First-principles data

| crystal | symmetry | theory | result | expt. |
|---|---|---|---|---|
| K3Hg2In3O8 | P-1 | HSE06 | theoretical min. direct gap 3.02 eV | - |
| PbCl2-type ThS2 | - | HSEsol | theoretical min. direct gap 1.54 eV; crystallographic density Dx 7.53 g/cm³; ΔE vs. competing phases -115 meV per atom | density = 7.3 g/cm³ (pycnometry) |
| intermetallic ZrPtSn | No. 216 | r2SCAN | theoretical min. direct gap 1.89 eV | - |
| barium zinc phosphide BaZn2P2 | No. 194 | HSE06 | theoretical min. direct gap 1.06 eV | - |